Simulation summary

According to hybrid DFT (HSE06), ZnIn2Se4 (space group No. 111) (remark: without LO-TO splitting) has an ω_max(Γ) of 215 1/cm.
According to DFT (r2SCAN), Cu3TaS2Te2 (space group No. 35) (under an applied pressure of 6 GPa) (remark: without LO-TO splitting) has an ω_max(Γ) of 406 1/cm.